Computed values

crystal; system; method; remark; result
a-InGaZnO4 (cooling rate 3 K/ps); "In atom (neighbours O at 2.09, 2.13, 2.15, 2.24, 2.25 and 2.26 Å; nearest metal Ga at 2.89 Å; 2.22 Å from the defect) at an O vacancy (charge +2; the missing O was bonded to 3 In; nearest metals In at 2.2 Å, In at 2.3 Å, In at 2.4 Å, Zn at 2.8 Å and Ga at 3.4 Å)"; HSE06 on r2SCAN geometries; "such values missed their lab check, which had only other elements; a learned potential made the glass; includes a lasting rearrangement of the glass; the sign means little, as η is near 1"; "C_Q (e²qQ/h) of ¹¹⁵In -207 MHz; quadrupolar asymmetry 0.91"
low quartz (silicon(IV) oxide); Mg dopant on a Si site, charge -1, spin 1/2, about C1 symmetry, nucleus: Si with 4 O at 1.57 to 1.64 Å, 3.99 Å from the atom with the most spin; DD-PBE0 on HSE06 geometries; "HSE06, which gave the structure, may spread the hole too far; the isotropic part lacks core polarization"; "A_iso(²⁹Si) 1.65 MHz; anisotropic HF interaction constant b for ²⁹Si (defined by A∥ = a + 2b) -0.50 MHz"